crystal	space group	case	functional	remark	result
Hf2ZrCN2(100) surface	Immm, orthorhombic	9.7 Å thick	DFT (r2SCAN)	-	DOS within ~0.2 eV of EF 0.379 states/eV per atom
Ag2RuBr6	-	sheet	DFT (PBEsol)	-	maximum local spin moment 0.967 Bohr magnetons
MnSbS2Cl	Pnma, orthorhombic	-	r2SCAN+rVV10	not the ground state	maximum local spin moment 4.492 Bohr magnetons
NaLi2Sb	Fm-3m, cubic	-	hybrid DFT (HSE06)	-	computed minimum direct band gap 2.443 eV
Zr5Te4	I4/m, tetragonal	Lu_Zr defect (7-fold site), 1 in every 15 substituted	r2SCAN+SOC	doubtful: it includes the strain energy of another functional's geometry	substitution energy E_sub -0.12 eV
Sr3ScTa2O9	P-3m1	Ba substituting for Sr (site 2 of 2), 1 in 6	DFT (r2SCAN)	-	DOS within ~0.4 eV of EF 0.190 states/eV per atom
FePt3Ni4	Immm, orthorhombic	-	PBEsol+SOC	-	DOS within ~0.2 eV of EF 1.171 states/eV per atom; maximum local spin moment 3.035 Bohr magnetons; max. abs. orbital moment on a single atom 0.090 Bohr magnetons
niobium(IV) selenide (NbSe2)	P63/mmc, hexagonal	Ru_Nb defect (site 2 of 2), 1 in every 16 substituted	rVV10	-	substitution energy E_sub 0.95 eV